Computed values

Calculations on the (110) surface of La3ZnO in Imma with r2SCAN meta-GGA (remark: on (110), next to La and Zn) yield an adsorption energy ΔE_ads of N2 dissociated into neighboring fragments, calculated with r2SCAN of -5.42 eV.
Calculations on a monoclinic MnFeSi2(010) slab in P21 with r2SCAN meta-GGA (remark: on the MnSi side of (010), next to Fe, Mn and Si) yield an adsorption energy ΔE_ads of N2 dissociated into neighboring fragments, calculated with r2SCAN of -0.43 eV.
With r2SCAN meta-GGA, we obtain for a tetragonal Sr2Nb5O9(001) slab in P4/mmm (remark: on the Sr side of (001), next to Nb and Sr) an adsorption energy ΔE_ads of N2 dissociated into neighboring fragments, calculated with r2SCAN of -2.76 eV.
With r2SCAN meta-GGA, we obtain for an orthorhombic Ca2ZnAs2(130) slab in Cmc21 (remark: on (130), next to As, Ca and Zn) an adsorption energy ΔE_ads of N2 dissociated into neighboring fragments, calculated with r2SCAN of 1.18 eV.